Calculated properties

(10-10)-oriented rhombohedral La4AuAg2Ga surface (R-3m, #166), 7.6 Å thin film by PET-OMat-S (machine-learned potential) => surface energy per unit area 0.76 J m-2
(001)-oriented orthorhombic SrIn2Bi surface (Pmmn, #59), 15.2 Å thin film by HSE (remark: doubtful: it includes the strain energy of another functional's geometry) => surface energy per unit area 0.48 J m-2
RhAs (Pnma), (100) surface, 8.4 Å film by GGA-PBEsol => surface energy per unit area 1.81 J m-2
Sr2Ni3 (P-3m1), (10-10) surface, 7.0 Å film by GGA-PBEsol => surface energy per unit area 1.21 J m-2
(110)-oriented tetragonal Mo8Ru surface (I4/mmm, #139), 6.6 Å thin film by WC (remark: doubtful: it includes the strain energy of another functional's geometry) => surface energy per unit area 3.21 J m-2
(010)-oriented monoclinic In3Se4 surface (C2/m, #12), 9.9 Å thin film by MACE-MPA-0 (machine-learned potential) => surface energy per unit area 0.20 J m-2
(001)-oriented monoclinic RuInO4 surface (P2/c, #13), 5.2 Å thin film by GGA-PBEsol (remark: not the ground state) => surface energy per unit area 1.14 J m-2
(110)-oriented tetragonal Pb2CdSnTe4 surface (P4mm, #99), 6.3 Å thin film by PET-OMAD-S (machine-learned potential) => surface energy per unit area 0.16 J m-2